DFT results

KHgF3 (Pm-3m), n-type conduction by r2SCAN + SOC (remark: The undoped crystal's own electrons and holes change the coefficient by 10 μV/K or more up to 10¹⁸ per cm³ at 900 K, and the second set's often at heavier doping and lower temperature too. Those values hang on the gap, and on giving electrons and holes the same relaxation time. r2SCAN usually makes a gap too narrow. HSE06 gives these bands a gap of 2.16 eV) → highest power factor over relaxation time (300 K) 2.6 ×10¹⁰ W/(m K² s), highest power factor over relaxation time (600 K) 7.2 ×10¹⁰ W/(m K² s), highest power factor over relaxation time (900 K) 13 ×10¹⁰ W/(m K² s)
Ba2ZrTiN4 (P4mm), hole carriers by r2SCAN + SOC (remark: The undoped crystal's own electrons and holes change the coefficient by 10 μV/K or more up to 10¹⁸ per cm³ at 900 K, and the second set's often at heavier doping and lower temperature too. Those values hang on the gap, and on giving electrons and holes the same relaxation time. r2SCAN usually makes a gap too narrow. HSE06 gives these bands a gap of 1.86 eV) → highest power factor over relaxation time (300 K) 22 ×10¹⁰ W/(m K² s), highest power factor over relaxation time (600 K) 60 ×10¹⁰ W/(m K² s), highest power factor over relaxation time (900 K) 91 ×10¹⁰ W/(m K² s)
HgGeSe (Pmn21), n-type conduction by r2SCAN + SOC (remark: The undoped crystal's own electrons and holes change the coefficient by 10 μV/K or more up to 10¹⁹ per cm³ at 600 K and up to 10¹⁹ at 900 K, and the second set's often at heavier doping and lower temperature too. Those values hang on the gap, and on giving electrons and holes the same relaxation time. r2SCAN usually makes a gap too narrow. HSE06 gives these bands a gap of 0.45 eV) → highest power factor over relaxation time (with a coefficient of at least 100 microvolt per K, 300 K) 6.9 ×10¹⁰ W/(m K² s), highest power factor over relaxation time (with a coefficient of at least 100 microvolt per K, 600 K) 23 ×10¹⁰ W/(m K² s), highest power factor over relaxation time (with a coefficient of at least 100 microvolt per K, 900 K) 62 ×10¹⁰ W/(m K² s)
AgMg2F5 (Cmcm), hole carriers by HSE06 + SOC → highest power factor over relaxation time (300 K) 15 ×10¹⁰ W/(m K² s), highest power factor over relaxation time (600 K) 24 ×10¹⁰ W/(m K² s), highest power factor over relaxation time (900 K) 28 ×10¹⁰ W/(m K² s)
BiAlTeO6 (P312), hole carriers by HSE06 + SOC → highest power factor over relaxation time (300 K) 8.5 ×10¹⁰ W/(m K² s), highest power factor over relaxation time (600 K) 31 ×10¹⁰ W/(m K² s), highest power factor over relaxation time (900 K) 57 ×10¹⁰ W/(m K² s)
Ag3PS4 (Pmn21), hole carriers by r2SCAN + SOC → highest power factor over relaxation time (300 K) 4.9 ×10¹⁰ W/(m K² s), highest power factor over relaxation time (600 K) 12 ×10¹⁰ W/(m K² s), highest power factor over relaxation time (900 K) 18 ×10¹⁰ W/(m K² s)
Be2Ge2AsP3 (C2), hole carriers by HSE06 + SOC → highest power factor over relaxation time (300 K) 11 ×10¹⁰ W/(m K² s), highest power factor over relaxation time (600 K) 36 ×10¹⁰ W/(m K² s), highest power factor over relaxation time (900 K) 68 ×10¹⁰ W/(m K² s)
Ag2In2SiSe6 (Cc), n-type conduction by r2SCAN + SOC → highest power factor over relaxation time (300 K) 1.6 ×10¹⁰ W/(m K² s), highest power factor over relaxation time (600 K) 4.3 ×10¹⁰ W/(m K² s), highest power factor over relaxation time (900 K) 7.6 ×10¹⁰ W/(m K² s)
Zn3InAlSe6 (R3), holes by HSE06 + SOC → highest power factor over relaxation time (300 K) 5.1 ×10¹⁰ W/(m K² s), highest power factor over relaxation time (600 K) 16 ×10¹⁰ W/(m K² s), highest power factor over relaxation time (900 K) 29 ×10¹⁰ W/(m K² s)
AlPSe2S2 (P222), hole carriers by r2SCAN + SOC → highest power factor over relaxation time (300 K) 5.2 ×10¹⁰ W/(m K² s), highest power factor over relaxation time (600 K) 11 ×10¹⁰ W/(m K² s), highest power factor over relaxation time (900 K) 14 ×10¹⁰ W/(m K² s)
CuMg2GaS4 (I-42m), holes by r2SCAN + SOC → highest power factor over relaxation time (300 K) 17 ×10¹⁰ W/(m K² s), highest power factor over relaxation time (600 K) 26 ×10¹⁰ W/(m K² s), highest power factor over relaxation time (900 K) 29 ×10¹⁰ W/(m K² s)
NaInW2O8 (P2/c), n-type conduction by r2SCAN + SOC (remark: The electrons are so heavy that they may hop rather than move in bands, which the calculation assumes) → highest power factor over relaxation time (300 K) 13 ×10¹⁰ W/(m K² s), highest power factor over relaxation time (600 K) 16 ×10¹⁰ W/(m K² s), highest power factor over relaxation time (900 K) 15 ×10¹⁰ W/(m K² s)
MoO3 (Pna21), hole carriers by r2SCAN + SOC → highest power factor over relaxation time (300 K) 36 ×10¹⁰ W/(m K² s), highest power factor over relaxation time (600 K) 58 ×10¹⁰ W/(m K² s), highest power factor over relaxation time (900 K) 70 ×10¹⁰ W/(m K² s)
YbZn2As2 (P-3m1), n-type conduction by r2SCAN + SOC (remark: The undoped crystal's own electrons and holes change the coefficient by 10 μV/K or more up to 10²⁰ per cm³ at 300 K, up to 10²¹ at 600 K and up to 10²¹ at 900 K, and the second set's often at heavier doping and lower temperature too. Those values hang on the overlap, and on giving electrons and holes the same relaxation time. r2SCAN can close a real gap. HSE06 gives these bands a gap of 0.55 eV) → highest power factor over relaxation time (300 K) 12 ×10¹⁰ W/(m K² s), highest power factor over relaxation time (600 K) 42 ×10¹⁰ W/(m K² s), highest power factor over relaxation time (900 K) 77 ×10¹⁰ W/(m K² s)
RbAuCl4 (C2/c), electrons by r2SCAN + SOC (remark: The electrons are so heavy that they may hop rather than move in bands, which the calculation assumes) → highest power factor over relaxation time (300 K) 14 ×10¹⁰ W/(m K² s), highest power factor over relaxation time (600 K) 14 ×10¹⁰ W/(m K² s), highest power factor over relaxation time (900 K) 11 ×10¹⁰ W/(m K² s)
AgRh(SO4)2 (C2/m), hole carriers by r2SCAN + SOC → highest power factor over relaxation time (300 K) 14 ×10¹⁰ W/(m K² s), highest power factor over relaxation time (600 K) 24 ×10¹⁰ W/(m K² s), highest power factor over relaxation time (900 K) 26 ×10¹⁰ W/(m K² s)